Simulation summary

When BaAg2HfF8 in P2/m is calculated with DFT-r2SCAN, the ΔH<sub>f</sub> is -3.09 eV per atom.
When LuAl<sub>3</sub>C<sub>3</sub> in P6<sub>3</sub>/mmc, hexagonal is calculated with DFT-r2SCAN, the elastic constant C<sub>11</sub> is 386 GPa, the elastic constant C<sub>12</sub> is 91.2 GPa, the elastic constant C<sub>13</sub> is 67.7 GPa, the elastic constant C<sub>33</sub> is 337 GPa and the elastic constant C<sub>44</sub> is 161 GPa.
When VP4O12 in P21 is calculated with r2SCAN+U, the P–O nearest-neighbor distance is 1.45 Å and the V–O nearest-neighbor distance is 1.83 Å.
We ran DFT-r2SCAN on Sr<sub>2</sub>MnGaS<sub>5</sub> in P1, triclinic and found that its S 3p-band center vs. VBM (occupied states) is -2.29 eV.
When Cd<sub>2</sub>FeGeO<sub>4</sub> in P1, triclinic is calculated with DFT-HSE06, the maximum absolute site-projected moment within Fe spheres is 3.39 μB.
We ran DFT-r2SCAN on Hf<sub>2</sub>Ir<sub>3</sub>Al<sub>9</sub> in Cmcm, orthorhombic and found that its orbital-resolved DOS at E<sub>F</sub> for Hf 5d (eV⁻¹ per Hf atom) is 0.30, its orbital-resolved DOS at E<sub>F</sub> for Ir 5d (eV⁻¹ per Ir atom) is 0.064 and its orbital-resolved DOS at E<sub>F</sub> for Al 3p (eV⁻¹ per Al atom) is 0.034.
When Pd<sub>5</sub>Ag<sub>2</sub>Zn in I4/mmm, tetragonal is calculated with DFT-r2SCAN, the bulk resistivity times mean free path along the axis where the product is largest is 11.8 ×10⁻¹⁶ Ω m².
We ran DFT-r2SCAN on LaFeNi in Imma, orthorhombic and found that its mean Bader charge on lanthanum atoms is 1.06 e, its mean Bader charge on iron atoms is -0.28 e and its mean Bader charge on nickel atoms is -0.78 e.
We ran r2SCAN+U on In<sub>3</sub>NpF<sub>7</sub> in Cm, monoclinic and found that its number of 5s electrons per indium atom in filled states is 1.7, its In 5s-band center vs. VBM (occupied states) is -1.61 eV, its number of 5p electrons per indium atom in filled states is 0.6, its In 5p-band center vs. VBM (occupied states) is -3.22 eV, its number of 6d electrons per neptunium atom in filled states is 1.2 and its Np 6d-band center vs. VBM (occupied states) is -5.39 eV.
We ran DFT-r2SCAN on Li<sub>4</sub>Ga<sub>3</sub>Si<sub>3</sub>O<sub>12</sub>Cl sodalite and found that its m<sub>e</sub>* (DOS) is 0.51 m_e, its conduction-band effective DOS at room temperature is 9.2e+18 cm^-3, its energy difference between the first and second conduction bands is 1.68 eV, its hole eff. mass is 23 m_e, its hole DOS mass m<sub>dh</sub> is 27 m_e and its valence-band effective DOS at room temperature is 3.6e+21 cm^-3.
We ran DFT-r2SCAN on Ca2YIn2 in Pnma and found that its orbital-resolved DOS at E<sub>F</sub> for Ca 3d (eV⁻¹ per Ca atom) is 0.40, its orbital-resolved DOS at E<sub>F</sub> for Y 4d (eV⁻¹ per Y atom) is 0.76, its orbital-resolved DOS at E<sub>F</sub> for In 5s (eV⁻¹ per In atom) is 0.015 and its orbital-resolved DOS at E<sub>F</sub> for In 5p (eV⁻¹ per In atom) is 0.48.
We ran DFT-r2SCAN on YNi<sub>4</sub>Pt in F-43m, cubic and found that its average spin moment per Ni atom including induced moments is 0.50 μB.
When CdFeSn(PO4)3 in R3c is calculated with r2SCAN+U, the largest local spin moment inside an integration sphere is 4.04 μB, the mean spin splitting ⟨ΔE<sub>s</sub>⟩ of the filled bands (topmost 1 eV) is 0.008 eV, the average spin splitting in the lowest 1 eV of unoccupied states is 0.002 eV and the stabilization energy of the best altermagnetic state over the best competing magnetic state is 5.6 meV per magnetic atom.
We ran r2SCAN+rVV10 on C13H18BrNO in P21 and found that its V<sub>zz</sub> at the O nucleus is -15.9 ×10²¹ V/m², its EFG asymmetry parameter η at the O site is 0.99, its absolute value of eQV_zz/h at the oxygen nucleus is 9.84 MHz, its highest ν<sub>NQR</sub>(O) is 2.61 MHz, its V<sub>zz</sub> at the N nucleus is -10.1 ×10²¹ V/m² and its EFG asymmetry parameter η at the N site is 0.01.
When YRh<sub>2</sub>Sn in Fm-3m, cubic is calculated with DFT-r2SCAN, the real relative permittivity (n² − k²) at 633 nm is 0.35 and the ε<sub>2</sub> at 633 nm is 13.
When LiCuScF<sub>6</sub> in P4<sub>2</sub>nm, tetragonal is calculated with DFT-r2SCAN, the m<sub>e</sub>* (DOS) is 27 m_e, the conduction-band effective DOS at room temperature is 3.6e+21 cm^-3, the separation between the lowest conduction band and the next one of the same spin is 0.00 eV, the hole DOS mass m<sub>dh</sub> is 43 m_e, the valence-band effective DOS at room temperature is 7e+21 cm^-3 and the energy offset ΔE to the next same-spin valence band is 0.00 eV.